Computed values

gaseous cyclopentadiene (CpH), C atom (bonded to H and 2 C; C-C 1.35 to 1.49 Å; one of 2 alike), free molecule | PBEsol ΔSCF on r2SCAN+rVV10 geometries | C 1s BE (vs. E_vac, one-point calibration to experiment) 290.15 eV | XPS chemical shift of C 1s vs. C bonded to 4 H in CH4(g) -0.69 eV
CCH2CH2CCCH2CHC* + O* -> CCH2CH2CCCHCHC* + OH* on Ru (0001) | r2SCAN+rVV10//rev-vdW-DF2 (remark: not checked against measurements) | reaction energy with each species adsorbed separately 0.59 eV
Hf(OtBu)4 adsorbed on bare β-Mo2N(001), non-dissociative adsorption, θ = 0.69 nm⁻² | rev-vdW-DF2 (remark: the same calculation in r2SCAN+rVV10 missed its lab check; the surface is metastable, as it has a lower form) | binding energy to the surface (negative if bound) -3.71 eV
gas-phase dissociative attachment (e + Fe(CO)3(N2) → N2 + Fe(CO)3⁻) | PBE0-D3(BJ)//ωB97X-D3(BJ) (remark: not checked against measurements; a ground state's spin is unsure) | thermochemical threshold at 0 K -0.90 eV
Al3Lu (Pm-3m), randomly placed Lu atoms on Al sites, 5.8 per 100 lattice sites, or 8% of the Al sites | r2SCAN on PBEsol geometries | approximate relative contribution of lutetium to the PDOS at EF 75 % | approximate relative contribution of aluminum to the PDOS at EF 25 %
neutral hydrolysis of the Si–O bond in the Ga silicate model cluster Si(OH)3-OGa(OH)2(H2O) in water, 3 additional explicit water molecules, pure water, associative mechanism | PBE0-D3(BJ)/SMD//B3LYP-D4 (remark: this method missed its lab check; includes the metal's uptake of water; the metal may hold too few waters; forms with a further bridge, which can be much lower, were left out) | reactant-complex free energy at 25 °C, referenced to the free reactants -22.8 kJ mol⁻¹ | free energy of the Si–O bond-forming transition state TS1 relative to the isolated reactants at 25 °C 47.8 kJ mol⁻¹ | G_rel of the 1st intermediate (adduct, T = 25 °C, referenced to separated reactants) 45.7 kJ mol⁻¹ | Gibbs free energy change from the isolated reactants to the second transition state (hydrogen transfer) at 25 °C 58.3 kJ mol⁻¹ | ΔG(IM2) relative to isolated reactants (adduct, T = 25 °C) 38.9 kJ mol⁻¹ | Gibbs energy ΔG of the Si–O bond-breaking transition state TS3 at 25 °C referenced to infinitely separated reactants 45.3 kJ mol⁻¹
cubic In2O3, lithium interstitial (Li_i), net charge +1 per defect, number density 1 x 10^20/cm^3, scattering by free charge carriers excluded | r2SCAN + T-matrix and Boltzmann transport (remark: this method missed its lab check on dopants that give free carriers; the defect's scattering is probably a little low) | lattice thermal conductivity κL at 200 K 21.0 W/m·K | lattice thermal conductivity κL at 400 K 9.23 W/m·K | lattice thermal conductivity κL at 600 K 6.16 W/m·K
a-HfO2 with a surface OH coverage of 6.7 per nm², reaction [C5H7O2]* + MoCl5 → Cl* + [C5H7O2]MoCl4* at a full inhibitor layer of acetylacetone (enol) (bound by Hacac + OH* → C5H7O2* + H2O; 3.3 per nm²), less one molecule per cell,, in-plane cell area 1.19 nm², pressure of the gas 10 Pa | transition-state theory on HSE06-D3(BJ)//r2SCAN+rVV10 (remark: not checked against measurements; its electronic state is in doubt; one patch of a glass that a learned potential made; with estimated vibrations) | decadic logarithm of the rate coefficient in s⁻¹ for reaction out of the adsorbed state at 400 °C 5.8
a-TiO2 with a surface OH coverage of 4.1 per nm², reaction OH* + aniline → NHPh* + H2O, in-plane cell area 1.46 nm², pressure of the gas 10 Pa | transition-state theory on ωB97M-V//r2SCAN+rVV10 (remark: r2SCAN+rVV10 missed its lab check on sticking probabilities; one patch of a glass that a learned potential made) | activation energy for reaction out of the adsorbed state from the Arrhenius equation at 250 °C 1.15 eV | decadic logarithm of the rate coefficient in s⁻¹ for reaction out of the adsorbed state at 250 °C 1.5 | log10(k_rev/s⁻¹) at 250 °C 6.6 | base-10 logarithm of the reactive sticking coefficient, 250 °C -4.5
gaseous HfCl(NH2)3⁺, doublet, cation of: triamidochlorohafnium | ωB97X-D3(BJ) | Hf–Cl distance 2.313 Å | smallest hafnium–nitrogen internuclear separation (central atom to ligand) 1.988 Å | center-to-ligand d_max(Hf–N) 2.097 Å | smallest angle subtended at hafnium by its chlorine and nitrogen neighbours 114 ° | max. bond angle Cl-Hf-N 119 ° | smallest N–Hf–N bond angle 79 °
CH3CH2CH2* → CH3CH2CH* + H* on Al/Sc-terminated Al3Sc(111) | optB88-vdW//rev-vdW-DF2 (remark: the same calculation in rev-vdW-DF2 missed its lab check) | energy barrier for the surface reaction from the adsorbed initial state 0.94 eV
In-Ga-Zn oxide (amorphous, 1:2:1 metal atomic ratio), O atom (of a hydroxyl; neighbours Ga at 1.90 Å (which has 4 O), Ga at 1.97 Å (5 O); H at 0.971 Å; 0.97 Å from the defect) at interstitial H (charge +1; as a hydroxyl; nearest metals Ga at 2.4 Å, Ga at 2.4 Å, Zn at 2.4 Å, Ga at 2.7 Å and Zn at 2.8 Å) | r2SCAN (remark: not checked against measurements; a learned potential made the glass; without the cell's charged background, about 0.2 eV higher per unit of positive charge; with the core hole its sign may differ) | initial-state contribution to the O 1s binding energy shift from the average over O atoms in the defect-free film 1.26 eV | O 1s BE shift (initial state only, same atom, defective minus pristine) 1.40 eV
CHCCHCCH* → CHCCHCC* + H* on Al/Co-terminated CoAl(110) | harmonic transition-state theory on rev-vdW-DF2 (remark: this method missed its lab check on barriers) | log₁₀ of the forward rate constant kf (s⁻¹) at 200 °C 5.5 | log₁₀ of the forward rate constant kf (s⁻¹) at 300 °C 6.9 | log₁₀ of the forward rate constant kf (s⁻¹) at 400 °C 7.9 | lg(k_rev/s⁻¹) at 300 °C, site-normalised, unit coverages 5.3
the aqueous cleavage of the Ge-O bond of Ge(OGeH3)(OH)2-OGeH3 (a cluster model of GeO2) by water, 3 further explicit waters, in pure water, associative path | ωB97M-V/C-PCM//B3LYP-D4 (remark: this method missed its lab check) | reactant-complex free energy at 25 °C, referenced to the free reactants 16.6 kJ mol⁻¹ | G_rel of the 1st intermediate (adduct, T = 25 °C, referenced to separated reactants) 32.2 kJ mol⁻¹ | ΔG(IM2) relative to isolated reactants (adduct, T = 25 °C) 67.5 kJ mol⁻¹ | Gibbs energy ΔG at 25 °C of the third intermediate (an adduct) referenced to infinitely separated reactants 31.1 kJ mol⁻¹ | Gibbs free energy of the fourth transition state (Ge-O bond cleavage) relative to the separated reactants at 25 °C 36.1 kJ mol⁻¹ | ΔG of the product complex vs. separated reactants (25 °C) 17.9 kJ mol⁻¹
PtSi (Pnma), interstitial Pt | r2SCAN + dilute-defect thermodynamics (remark: not checked against measurements; the crystal distorts easily, so it may depend on the cell; may depend on the cell's size) | E_f,eff (low T, stoichiometric composition) 2.97 eV
gas-phase dissociation GaMe3(AsH3)⁺ → GaMe2(AsH3)⁺ + CH3 | ωB97M-V//ωB97X-D3(BJ) (remark: not checked against measurements) | dissociation energy at 0 K 0.45 eV